{"compound": "AsS3", "space_group": "I2_13", "method": "r2SCAN+rVV10, without spin-orbit coupling, averaged at 300 K, over all directions", "average hole effective mass [m₀]": 2.87}